When w-Al0.67Sc0.33N:(Mg,O) with Mg substituting 4.17% of cations and O substituting 4.17% of anions (stress-free, one quasi-random Al30Sc16Mg2N46O2 cell, single domain) is calculated with HSE06 (remark: not checked against measurements), the elastic modulus C11 is 307 GPa, the elastic modulus C12 is 150 GPa, the elastic modulus C13 is 133 GPa, the elastic modulus C33 is 184 GPa and the elastic modulus C44 is 106 GPa. When the N_O defect in a-In-Ga-Zn-O with a cation ratio of In:Ga:Zn = 2:1:3 (at an O site originally bonded to Zn at 1.94 Å, Zn at 1.97 Å, In at 2.12 Å, In at 2.27 Å, Fermi level at the conduction band minimum, against ½N2 and ½O2) is calculated with HISS (remark: a learned potential made the glass; not checked against measurements, and a related check on crystals missed; a single hole may be bound too weakly; one site in one model), the defect formation energy E^f[X^q] for q = 0 is 5.00 eV. When the reaction CH3* + H* → CH4(g) (recombinative desorption) at two neighbouring atoms of a step's edge (Ge-CH3 and Ge-H) on otherwise H-covered Si(001)-2×1 with unrebonded SB steps (4.73 nm² cell) is calculated with HSE06-D3(BJ)//r2SCAN+rVV10 (remark: not checked against measurements; a state with two lone dangling bonds may have a lower, spin-polarized form; its electronic state is in doubt), the energy of reaction to the separated products is 1.34 eV, the reaction energy, final state = products on the surface before desorption is 1.16 eV and the ΔE_des of the gaseous product is 0.18 eV. When a La substitutional on Ga in GaP (neutral, 1e20 defects/cm³) is calculated with r2SCAN + T-matrix and Boltzmann transport (remark: this method missed its lab check; rough, as an atom is too loosely held to be harmonic), the reduction in lattice thermal conductivity at room temperature is 73 % and the Δ(1/κ) at room temperature is 26 m K/kW. When a 6-atom Mo cluster on monolayer WSe2 (unreacted with the surface) is calculated with HSE06+D3(BJ)//r2SCAN+rVV10 (remark: the same calculation in r2SCAN+rVV10 missed its lab check; the program warned about an electronic state), the energy of the heaped or upright form less the flat-lying form is -1.32 eV. When 1T-RhTe2 (r2SCAN structure) is calculated with r2SCAN + Boltzmann transport with a constant relaxation time (remark: this method missed its lab check on Hall coefficients for a constant mean free path; without dispersion, so weakly bound layers or chains may lie too far apart), the ordinary Hall coefficient R_0 at 295 K in a weak field parallel to a (negative for electron-like carriers) is 0.061 ×10⁻¹⁰ m³/C, the normal Hall coefficient at 295 K in a weak magnetic field parallel to c (negative for n-type conduction) is 1.49 ×10⁻¹⁰ m³/C and the ordinary Hall coefficient R_0 in the weak-field limit at 295 K, averaged over directions (negative for electron-like carriers) is 0.538 ×10⁻¹⁰ m³/C. We ran LC-ωPBE-D3(BJ)/SMD//B3LYP-D4 on the attack of HF in water that splits the Ga–O bond of the anionic gallium silicate model cluster [Ga(OH)3–OSi(OH)3]⁻ (3 further explicit waters, etchant at 1 mol/L, a path on which the metal first binds the new group) (remark: this method missed its lab check; the change with temperature is unreliable; the metal has fewer neighbors than in many solids, so may react far more easily than its film; the metal may hold too few waters; ωB97M-V's barriers on metals are below measured ones; forms with a further bridge, which can be much lower, were left out) and found that its log10 k (Eyring, per bond, k in s⁻¹, 80 °C, 1 M etchant) is 4.1. When a Co substitutional on Al in alpha-Al2O3 [R-3c] (charge -1, 3 unpaired electrons, no free-carrier scattering, 1e20 defects/cm³, 300 K, relaxation-time approximation) is calculated with PBEsol (partly with r2SCAN force constants) + T-matrix and Boltzmann transport (remark: the same calculation in r2SCAN missed its lab check on dopants that give free carriers; the defect's scattering is probably a little low; leaves out scattering by the defect's spin or reorientation), the frequency up to which the spectral thermal conductivity integrates to 50% of κ_lat is 4.2 THz and the cutoff phonon mean free path for 50% accumulation of κ_lat is 48 nm. We ran rev-vdW-DF2 on r2SCAN+rVV10 geometries on the reaction In-O + H2O → In-OH + H-O of one molecule with one In-O bond in amorphous InGaZnO4 (at one 2.27 Å bond picked as typical, with the attacked In bonded to 6 O, and the leaving O to 2 Ga, 1 Zn and 1 In at angles of 95°, 96° and 96° to the bond) (remark: barely checked against measurements; a learned potential made the glass; other bonds change too; probably about 0.2 eV too low, to judge by coupled cluster on molecules; the search is unsure in glasses with a metal; includes the molecule's move from another atom, where it may react more easily; the attacked bond doesn't fully break; a higher saddle may lie on the way) and found that its barrier height from the molecule's lowest-energy configuration adjacent to the bond is 0.85 eV. We ran r2SCAN+rVV10 on rocksalt MgO with 2 Mg replaced by Be in a supercell of 16 formula units (one quasi-random cell, stress-free, space group Cm) (remark: not checked against measurements) and found that its effective co-ordination number of magnesium is 5.9, its max. Mg displacement from ideal site is 0.12 Å and its max. O displacement from ideal site is 0.20 Å. We ran PBEsol on HSE06 geometries on the F-F pair (F(i)–F(i)) in cubic In2O3 (charge -1, spin 1/2, about C1 symmetry, nucleus: In with 6 O at 2.07 to 2.21 Å, 2.13 Å from the atom with the most spin) and found that its ¹¹⁵In nuclear quadrupole coupling constant is 169 MHz and its N↑ − N↓ in the atom's Voronoi cell is -0.005 electrons. We ran r2SCAN-D4//ωB97X-D3(BJ) on the gas-phase ion-pair formation e⁻ + GeCl2 → GeCl⁺ + Cl⁻ + e⁻ (remark: not checked against measurements) and found that its thermochemical threshold E_th(0 K) is 8.03 eV. We ran harmonic transition-state theory on optB88-vdW//rev-vdW-DF2 on the reaction CHCC* → CH* + C2* on Al/Ni-terminated NiAl(110) (remark: the same calculation in rev-vdW-DF2 missed its lab check on barriers) and found that its log₁₀ of the forward rate constant k_f (s⁻¹) at 200 °C is -1.1, its log₁₀ of the forward rate constant k_f (s⁻¹) at 300 °C is 1.3, its log₁₀ of the forward rate constant k_f (s⁻¹) at 400 °C is 3.0 and its log10 of the reverse rate constant in s⁻¹ at 300 °C, per site at unit coverages is 1.1. We ran r2SCAN + Boltzmann transport with a constant relaxation time on Ru (r2SCAN structure) (remark: this method missed its lab check on Hall coefficients for a constant mean free path) and found that its ordinary Hall coefficient R_0 at 295 K in a weak field parallel to a (negative for electron-like carriers) is 0.953 ×10⁻¹⁰ m³/C, its normal Hall coefficient at 295 K in a weak magnetic field parallel to c (negative for n-type conduction) is 0.829 ×10⁻¹⁰ m³/C and its ordinary Hall coefficient R_0 in the weak-field limit at 295 K, averaged over directions (negative for electron-like carriers) is 0.912 ×10⁻¹⁰ m³/C. We ran harmonic transition-state theory on optB88-vdW//rev-vdW-DF2 on surface decomposition of NH2* to NH* + H* on the Al termination of RuAl(100) (remark: the same calculation in rev-vdW-DF2 missed its lab check on barriers) and found that its log₁₀ of the forward rate constant k_f (s⁻¹) at 200 °C is -1.2, its log₁₀ of the forward rate constant k_f (s⁻¹) at 300 °C is 1.3, its log₁₀ of the forward rate constant k_f (s⁻¹) at 400 °C is 3.1 and its log10 of the reverse rate constant in s⁻¹ at 300 °C, per site at unit coverages is 5.1. When e + Mg(CF3)2 → CF3 + Mg(CF3)+ + 2e (dissociative ionization, gas phase) is calculated with B2GP-PLYP-D3(BJ)//ωB97X-D3(BJ) (remark: not checked against measurements), the thermochemical threshold E_th(0 K) is 10.24 eV.